[r2SCAN+rVV10] bare RuAl(110) surface, I atom (bonded to 2 Ru of the surface; one of 3 alike) of reacted SiI4 (split into ISi (on Ru) and 3 × I (on Ru)), 1.00 nm⁻² coverage (remark: other products may be lower): adsorbate–substrate bond distance d(I–Ru) = 2.69 Å, z − z(top heavy atom of the adsorbate-free surface) = 2.3 Å